{"formula": "La2NiZnO6", "sg": "C2/m", "case": "neutral La vacancy, 40-atom cell", "xc": "MS-PBEl", "remark": "doubtful", "total magnetization of the cell [Bohr magnetons]": 3.001}
{"formula": "2H-MoTe2", "sg": "#194", "case": "Ge_Mo center, 1/8 substitution", "xc": "revPBE0", "remark": "doubtful: the moment doesn't fit the electron count, so bands are partly filled on this k-mesh", "total magnetization of the cell [Bohr magnetons]": 1, "max. atomic spin moment ms [Bohr magnetons]": 0.408}
{"formula": "FeTiSi", "sg": "#189", "case": "Ge_Si center (next to 3 Fe and 6 Ti), 1/9 substitution", "xc": "GGA-PBEsol", "total magnetization of the cell [Bohr magnetons]": 6.769, "max. atomic spin moment ms [Bohr magnetons]": 0.890}
{"formula": "SnCoSc2O6", "sg": "#146", "case": "S_O center (site 1 of 2), 1/24 substitution", "xc": "r2SCAN+rVV10", "total magnetization of the cell [Bohr magnetons]": 12, "max. atomic spin moment ms [Bohr magnetons]": 2.637}